Q: What does ωB97X-D3(BJ) give for gaseous CoF2(NH2)⁻ (quartet, anion of: amidodifluorocobalt) (remark: a structure keeps a stray imaginary mode)?
A: The zero-point energy is 0.715 eV and the highest harmonic wavenumber is 3651 cm-1.

Q: What does r2SCAN ΔSCF on r2SCAN+rVV10 geometries give for a surface Ru atom (bonded to H, 6 Al and 4 Ru; 0.1 Å above the adsorbate-free surface's top heavy atom) beside intact adsorbed SiH3(NEt2) on RuAl(110) (clean surface) (coverage 1.00 per nm²) (remark: its lab check passed, but had no case like this; its calibration, in a metal, may not carry over; at best metastable, as a reacted form is lower)?
A: The core-level Ru 3d5/2 binding energy (from the Fermi level, calibrated to one measured line) is 278.64 eV.

Q: What does CCSD(T)//ωB97X-D3(BJ) give for the gas-phase dissociative electron attachment e⁻ + LaMe3 → LaMe2 + CH3⁻ (remark: not checked against measurements)?
A: The thermochemical threshold energy at 0 K is 2.65 eV.

Task: estimate the RPBE//rev-vdW-DF2 result for adsorbed CH$_3$CNCH on Ir(111) (remark: the same calculation in rev-vdW-DF2 missed its lab check).
Answer: formation energy (against CH4(g), NH3(g) and H2(g)) 4.44 eV

Task: estimate the r2SCAN result for a N–C defect pair (N$_{\mathrm{O}}$–C$_{\mathrm{O}}$) in monoclinic hafnia [P2$_1$/c] (in its lowest form at each charge) (remark: not checked against measurements).
Answer: lowest principal value of the elastic dipole (positive if it expands the crystal) (charge +3, Fermi level at the valence band top) 0.7 eV, middle principal value of the elastic dipole (positive if it expands the crystal) (charge +3, Fermi level at the valence band top) 6.3 eV and highest principal value of the elastic dipole (positive if it expands the crystal) (charge +3, Fermi level at the valence band top) 12.4 eV

Task: estimate the PBEsol ΔSCF on r2SCAN+rVV10 geometries result for a surface Ga atom (bonded to 3 O, and to C of the adsorbate; 1.5 Å below the adsorbate-free surface's top heavy atom) beside reacted GaMe3 (split into C2H6Ga (on O) and CH3 (on Ga)) on bare amorphous InGaZnO4 (coverage 0.86 per nm²) (remark: its lab check passed, but had no case like this; one small patch, and a learned potential made the glass; its calibration, in a metal, may not carry over; other products may be lower).
Answer: core-level Ga 2p3/2 binding energy (from the vacuum level of the adsorbate-free surface, calibrated to one measured line) 1122.17 eV

Q: What does transition-state theory on r2SCAN+rVV10 give for the reaction HfCp2Cl2 → Hf(C5H5)Cl2* + C5H5* (with further changes of bonds; HfCp2Cl2 = dichlorobis(cyclopentadienyl)hafnium) on clean C54-TiSi$_2$(001) (1.57 nm² cell, gas at 10 Pa) (remark: this method missed its lab check on sticking probabilities; a higher saddle may lie on the way; other bonds change too; the saddle may be that of another motion; the slab has a lower form)?
A: The log10 of the reverse rate constant in s⁻¹ (250 °C) is 6.9 and the log10 of the reaction probability per collision (250 °C) is 0.0.

Q: What does r2SCAN give for interstitial C at the coincidence interface of tetragonal MoSi2(110) with TiN(001) (one solute atom per 1.06 nm², matched at 6:12 surface cells, rotated by 1.7°, TiN strained by 2.7% and -3.8%) (remark: this method missed its lab check; an idealized interface, with no sites tried inside the TiN)?
A: The Rice-Wang change in the work of separation per solute atom (negative if embrittling) (solute on the TiN fracture surface) is 1.44 eV and the change in the work of separation per area (solute on the TiN fracture surface) is 0.22 J/m².

Task: estimate the PBE0-D3(BJ) result for the gas-phase reaction GeF4 + H2S → GeF3(SH) + HF.
Answer: magnitude of the transition state's imaginary frequency 815 cm-1, S-H distance in the transition state (breaking bond) 1.511 Å, Ge-F distance in the transition state (breaking bond) 1.927 Å, F-H distance in the transition state (forming bond) 1.306 Å and Ge-S distance in the transition state (forming bond) 2.370 Å

Q: What does LAK give for SrSn intermetallic [Cmcm] (r2SCAN structure, axes c < a < b)?
A: The mean Fermi velocity is 5.09 ×10⁵ m/s.

Task: estimate the r2SCAN+rVV10 result for Ca-Ta co-doped wurtzite GaN with 33.3% Ca and 16.7% Ta on the cation sites (stress-free, one quasi-random Ga24Ca16Ta8N48 cell).
Answer: volume per cation site 27.59 Å³, c/a ratio 1.533 and mean internal parameter u 0.3900

Q: What does r2SCAN+rVV10 give for monoclinic Hf$_{0.5}$Zr$_{0.5}$O$_2$ (P21/c) with uncompensated O vacancies on 3.12% of O sites (clamped to the polar phase's (001) plane at +2% biaxial strain, in its own lowest orientation, one quasi-random Hf16Zr16O62 cell)?
A: The density is 7.917 g/cm³ and the effective polar phonon frequency is 351 cm-1.

Q: What does r2SCAN-D4//PBE0-D3(BJ) give for the gas-phase reaction PbF2 → PbF + F (remark: spin-orbit coupling is treated only roughly)?
A: The bond dissociation enthalpy at 298 K is 434.8 kJ/mol.

Task: estimate the one-shot HSE06 on r2SCAN+rVV10 orbitals and geometries result for a free-standing (111) slab of polar orthorhombic (Pca21) ZrO$_2$ with 5 cation layers (polar axis c, at +3% biaxial strain, with 1 × (OH⁻ added on the positive face and H⁺ added on the negative face) per 49 Å² cell) (remark: not checked against measurements; sensitive to the arrangement of H).
Answer: change in ionisation energy from the bare film (from the bulk band edge, mean of both faces) -0.37 eV

Q: What does ωB97M-V//ωB97X-D3(BJ) give for the gas-phase dissociative ionization e⁻ + ZrCp2Me2 → ZrCp2Me + CH3⁺ + 2 e⁻ (remark: not checked against measurements)?
A: The thermochemical threshold energy at 0 K is 12.37 eV.

Task: estimate the rev-vdW-DF2 result for the reaction Co(tmeda)Cl2* + SiI3* → Co(tmeda)Cl* + SiClI3* on Co/Si-terminated CoSi(100) (tmeda: tetramethylethylenediamine) (remark: close to its periodic image, so may depend on the cell's size; the barrier may be too low, as DFT didn't follow the whole path; the barrier may be far too high, as the path may not begin at the reactant's lowest pose).
Answer: Co-Cl distance in the transition state (breaking bond) 2.90 Å, Cl-Si distance in the transition state (forming bond) 3.00 Å, magnitude of the transition state's imaginary frequency (rigid slab) 46 cm-1, net Bader charge on the adsorbate in the transition state -0.55 e and zero-point correction to the forward barrier -0.02 eV

Q: What does RPBE-D3//r2SCAN+rVV10 give for EtOH adsorbed on β-Si3N4(0001) with 6.0 F and 6.0 NH per nm² (coverage 0.67 per nm², intact) (remark: not checked against measurements)?
A: The adsorption energy (negative if bound) is -0.51 eV.

Q: What does harmonic transition-state theory on rev-vdW-DF2 give for the decomposition of chemisorbed or physisorbed CH$_3$NH$_2$ to surface-bound CH$_2$NH$_2$ and H on N/Ti-terminated TiN(100) (remark: this method missed its lab check on barriers)?
A: The log10 of the forward rate constant in s⁻¹ (200 °C) is -3.4, the log10 of the forward rate constant in s⁻¹ (300 °C) is -0.7, the log10 of the forward rate constant in s⁻¹ (400 °C) is 1.2, the log10 of the backward rate constant in s⁻¹ (300 °C, per site at unit coverages) is 7.6 and the log10 of the reaction probability per collision from the gas (300 °C) is -9.0.

Q: What does r2SCAN give for a Ga atom (bonded to 4 O; 2.01 Å from the defect) at an O vacancy (charge +2; the missing O was bonded to 3 Ga; nearest metals Ga at 2.0 Å, Ga at 2.2 Å, Ga at 2.4 Å, Zn at 3.1 Å and Ga at 3.1 Å) in amorphous ternary oxide containing gallium and zinc in a mole ratio of 2 to 1 (remark: not checked against measurements; a learned potential made the glass; without the cell's charged background, about 0.2 eV higher per unit of positive charge; with the core hole its sign may differ)?
A: The initial-state Ga 1s binding-energy shift (relative to its element's mean in the defect-free film) is 0.29 eV and the initial-state Ga 1s binding-energy shift (relative to the same atom without the defect) is 0.49 eV.

Task: estimate the HSE06-D3(BJ)//r2SCAN+rVV10 result for the reaction Si3H8(g) → Si2H5* + SiH3* (dissociative adsorption) at the two atoms of one dimer (bare Ge and bare Ge) on otherwise H-covered Ge(001)-2×1 (2.56 nm² cell) (remark: not checked against measurements; one fragment hasn't reached its own site; other bonds change too).
Answer: reaction energy (from the separated reactants to the product) -0.76 eV

Task: estimate the r2SCAN result for cleavage along the (210) plane of Si (silicon) [Fd-3m] (cut between atomic planes 0.61 Å apart).
Answer: density of broken bonds 12.1 per nm² and longitudinal elastic stiffness along the plane's normal 187 GPa

Q: What does scalar-relativistic r2SCAN give for a neutral Ca atom interacting with a neutral Co atom in vacuum (lowest electronic state found, relative to the separate atoms) (remark: not checked against measurements; r2SCAN's free Co atom has a configuration that isn't the lowest in CCSD(T))?
A: The interaction energy (0.8 Å apart) is 162.2 eV, the interaction energy (0.9 Å apart) is 95.61 eV, the interaction energy (1 Å apart) is 57.47 eV, the interaction energy (1.1 Å apart) is 34.17 eV, the interaction energy (1.2 Å apart) is 19.60 eV and the interaction energy (1.3 Å apart) is 10.67 eV.

Task: estimate the r2SCAN+rVV10 result for a freestanding (11-20)-oriented α-Al$_2$O$_3$ (corundum structure, R-3c) film 5 cation layers thick (indexed on a 4.8 × 4.8 × 13.0 Å cell, bare) (remark: not checked against measurements).
Answer: effective coordination number in cation layer 1 (counted from the surface, mean of both faces) 4.5, effective coordination number in cation layer 2 (counted from the surface, mean of both faces) 5.8 and effective coordination number in cation layer 3 (counted from the surface, mean of both faces) 5.8

Task: estimate the ωB97M-V//ωB97X-D3(BJ) result for the gas-phase dissociative electron attachment e⁻ + LaCl2(SMe) → LaCl(SMe)⁻ + Cl (remark: not checked against measurements).
Answer: thermochemical threshold energy at 0 K 4.36 eV